Calculated properties

CoNi₄ (space group R3̄m, rhombohedral), (101̄1) surface plane, top layer Ni, then Ni and Co by DFT (r2SCAN) => outer atoms move out from slab middle (Ni) -0.12 Å
CsSnSe₃ (space group P1̄, triclinic), Sb_Se, 2i, frac. coords. 0.19 0.62 0.61, growth conditions minimizing the defect's E_form by r2SCAN+rVV10 with HSE06 band edges => formation energy with Fermi level at valence band top (charge +1) 0.38 eV, formation energy with Fermi level at valence band top (charge 0) 1.46 eV, formation energy with Fermi level at valence band top (charge -1) 2.93 eV
Ga₄As₃N (space group P4̄3m, cubic), V_Ga⁰, gallium-rich environment by DFT (r2SCAN) => unrelaxed formation energy 3.67 eV
Zr₂WO₄(PO₄)₂ (space group Pbcn, orthorhombic), Tb_Zr by r2SCAN with HSE06 band edges (remark: further charges may be stable; 4f levels left out) => transition level above valence band (0/-1) 1.62 eV, transition level below conduction band (0/-1) 3.65 eV
In3TeSe3 (space group R-3) by r2SCAN+rVV10 => exfoliation energy 17.9 meV/Å², exfoliation energy 54 meV/atom, layer ionisation energy 4.99 eV
Bi₁₄O₁₆(SeO₄)₅ (space group C2, monoclinic), N_O, 4c position, (x, y, z) = (0.19, 0.76, 0.95) by r2SCAN with HSE06 band edges => zero phonon line (electron capture at charge 0) 2.62 eV, relaxation energy (electron capture at charge 0) 0.75 eV, mean phonon energy (electron capture at charge 0) 59 meV, lower bound on the Huang Rhys factor (electron capture at charge 0) 12.7, classical barrier to nonradiative capture (electron capture at charge 0) 1.17 eV, emission peak if radiative (electron capture at charge 0) 1.87 eV
Ag₂GeO₃ (space group P2₁2₁2₁, orthorhombic) by r2SCAN with HSE06 band edges => p type limit above valence band -0.41 eV, n type limit below conduction band -0.42 eV
ZnWO4 (space group P2/c), Cr on Zn's site by r2SCAN with HSE06 band edges (remark: further charges may be stable) => zero phonon line (electron capture at charge +2) 3.13 eV, relaxation energy (electron capture at charge +2) 0.84 eV, mean phonon energy (electron capture at charge +2) 76 meV, lower bound on the Huang Rhys factor (electron capture at charge +2) 11.1, classical barrier to nonradiative capture (electron capture at charge +2) 1.56 eV, emission peak if radiative (electron capture at charge +2) 2.29 eV
zinc-blende CdTe, P_Te-Cl_Te pair by hybrid DFT (HSE06) => binding energy (positive if they attract) (Cl_Te(+1) + P_Te(-1) → Cl_Te–P_Te(0)) 0.39 eV
SrPd2P4 (space group Fddd), Pd and Sr on each other's sites, charge: 0 by DFT (r2SCAN) => energy to exchange two nearby atoms 3.33 eV
Ba7CaIr2O12 (space group R32), (01-12) surface, ending in 2 Ba (out of Ba3Ca) over O and, on the other side, ending in BaCa (out of Ba3Ca) over O and O by DFT (r2SCAN) (remark: The ionisation energy lies outside the usual range, so it may be wrong) => mean surface energy 1.09 J/m², mean tensile surface stress averaged over directions 0.8 N/m
Cr₀.₀₆₂Zn₀.₉₃₈O (space group P6₃mc, hexagonal), random solid solution by DFT (r2SCAN) => mixing energy 13.0 meV/atom, interaction parameter 0.442 eV per shared site, density 5.64 g/cm³, volume above Vegard's law 0.9 %
K₂Sn(NH₂)₆ (space group R3̄, rhombohedral), Al_Sn by r2SCAN with HSE06 band edges => transition level above valence band (0/-1) 2.42 eV, transition level below conduction band (0/-1) 1.42 eV
fluorite-type BaF₂, Na_Ba by r2SCAN with HSE06 band edges (remark: further charges may be stable) => transition level above valence band (0/-1) 2.81 eV, transition level below conduction band (0/-1) 5.96 eV
MgHgTe₂ (space group I4̄2d, tetragonal), Mn_Mg by r2SCAN+rVV10 with HSE06 band edges => unpaired electrons (charge +1) 4, unpaired electrons (charge 0) 5
Ag₂ScInO₄ (space group P3̄m1, trigonal), V_O, 2d site (1/3, 2/3, 0.08), chemical potentials fixed by the decomposition products by r2SCAN with HSE06 band edges (remark: further charges may be stable) => formation energy with Fermi level at valence band top (charge +2) 1.54 eV, formation energy with Fermi level at valence band top (charge +1) 2.48 eV, formation energy with Fermi level at valence band top (charge 0) 4.03 eV
LaRu₃B₂ (space group P6/mmm, hexagonal), (0001) surface plane, top layer LaB₂, then 3 Ru and, on the other side, top layer 3 Ru, then LaB₂ by DFT (r2SCAN) => mean surface energy 2.19 J/m², mean tensile surface stress averaged over directions -1.1 N/m
NaS₂ (space group I4̄2d, tetragonal), As_S, site multiplicity 16, Wyckoff letter e, coordinates 0.12 0.65 0.65 by DD-RSH-CAM => transition level above valence band (+1/0) 1.38 eV, transition level below conduction band (+1/0) 2.72 eV, transition level above valence band (0/-1) 2.41 eV, transition level below conduction band (0/-1) 1.68 eV
C9H7NO4Zn (space group C2/c), H vacancy, site 8f at 0.23 0.17 0.12 by r2SCAN+rVV10 with HSE06 band edges => transition level above valence band (+1/0) 2.35 eV, transition level below conduction band (+1/0) 2.34 eV, transition level above valence band (0/-1) 3.19 eV, transition level below conduction band (0/-1) 1.50 eV
TiVO₄ (space group C2/m, monoclinic), (0 0 1) surface plane, top layer O, then VO by r2SCAN+U => outer atoms move out from slab middle (O) 0.06 Å
Cu3SbS4 (space group Pmn21), Sb on S's site, site 2a at 0 0.18 0.64, in the growth that favours it most by r2SCAN with HSE06 band edges (remark: further charges may be stable) => formation energy with Fermi level at valence band top (charge +1) 1.83 eV
Mg₂TeSe (space group P3m1, trigonal), V_Se, optimal growth conditions for forming the defect by r2SCAN+rVV10 with HSE06 band edges => formation energy with Fermi level in mid gap 1.51 eV
triclinic Ag₂Mo₂O₇, V_Ag, 2i site at (0.21, 0.21, 0.23), in equilibrium with the host's decomposition products by r2SCAN with HSE06 band edges (remark: further charges may be stable) => formation energy with Fermi level at valence band top (charge 0) 1.38 eV, formation energy with Fermi level at valence band top (charge -1) 1.94 eV
orthoferrite TbFeO₃, (1 0 0) surface plane, top layer 2 O, then Tb, from the bulk band edges by hybrid DFT (HSE06) (remark: 4f levels left out) => ionization potential 6.86 eV
double perovskite Ba₂CaOsO₆, (1 1 0) surface plane, top layer 2 O, then Ba₂CaOsO₂ by DFT (r2SCAN) => outer atoms move out from slab middle (O) -0.22 Å
AgCuGa2Te2Se2 (space group C2), N on Se's site by r2SCAN+rVV10 with HSE06 band edges => transition level above valence band (0/-1) 0.04 eV, transition level below conduction band (0/-1) 1.15 eV
CdO (space group Pm3̄m, cubic), V_Cd⁰, cadmium-rich environment by DFT (r2SCAN) (remark: Another defect let the crystal relax to a form that is 137 meV per atom lower, so the crystal is unstable at 0 K, and these numbers are for the undistorted form) => formation energy 1.93 eV
GeSi₂As₃ (space group C2/m, monoclinic), V_Ge, optimal growth conditions for forming the defect by r2SCAN+rVV10 with HSE06 band edges (remark: further charges may be stable) => formation energy with Fermi level at valence band top (charge 0) 1.90 eV, formation energy with Fermi level at valence band top (charge -1) 2.71 eV, formation energy with Fermi level at valence band top (charge -2) 3.83 eV, formation energy with Fermi level at valence band top (charge -3) 5.32 eV, formation energy with Fermi level at valence band top (charge -4) 6.86 eV
zinc-blende InSb, Crᵢ by r2SCAN+rVV10 with HSE06 band edges (remark: further charges may be stable) => unpaired electrons (charge +1) 5
BaAl₂Se₄ (space group P4/nbm, tetragonal), (3 1 0) surface plane, top layer 0.5 Se (out of 2 Se), then half a plane of Ba, 0.5 Se (out of 2 Se), half a plane of Al, 1.5 Se (out of 2 Se), half a plane of Ba, 1.5 Se (out of 2 Se) and 2 Al by r2SCAN+rVV10 => outer atoms move out from slab middle (Se) 0.03 Å
La₂Au₅Al₈Si₂ (space group Cmmm, orthorhombic), (0 1 0) surface plane, top layer Au, then 2 Al, Au, 2 Al, Au and 2 Al by DFT (r2SCAN) => work function 4.24 eV
BaZn₂(AsO₄)₂ (space group P2₁/c, monoclinic), Li_Zn, Wyckoff position 4e (0.43, 0.08, 0.72), at the chemical potential limit most favorable to the defect by r2SCAN with HSE06 band edges (remark: further charges may be stable) => formation energy with Fermi level at valence band top (charge 0) 1.57 eV, formation energy with Fermi level at valence band top (charge -1) 3.40 eV